Calculations on negative charge carriers (e⁻) in Co₃InSnS₂ (R3̄m) with r2SCAN+SOC (remark: The undoped crystal's own electrons and holes change the coefficient by 10 μV/K or more up to 10¹⁹ per cm³ at 300 K, up to 10²⁰ at 600 K and up to 10²¹ at 900 K, and the second set's often at heavier doping and lower temperature too. Those values, of which some even have their sign reversed, hang on the gap, and on giving electrons and holes the same relaxation time. r2SCAN usually makes a gap too narrow. HSE06 gives these bands a gap of 0.62 eV) yield a max. power factor/τ (T = 300 K) of 41 ×10¹⁰ W/(m K² s), a max. power factor/τ (T = 600 K) of 63 ×10¹⁰ W/(m K² s) and a max. power factor/τ (T = 900 K) of 50 ×10¹⁰ W/(m K² s).